Computed values

compound; space group; theory; formation energy [eV per atom]
Cr4Se3S3; R3; DFT (r2SCAN); -0.93
C15H8Cl2Fe2O7; P-1; r²SCAN+rVV10; -0.32
Y2ScZrP4; P2/m; DFT (r2SCAN); -1.75
AuAsSe; Pca21; r²SCAN+rVV10; -0.09
Ag2MnGeS4; Pna21; DFT (r2SCAN); -0.52
BaCaTiF7; P21/c; r²SCAN+U; -4.01
K2TbDyS4; P2/m; r²SCAN+rVV10; -2.20
KMnF4·H2O; C2/c; r²SCAN+U; -2.34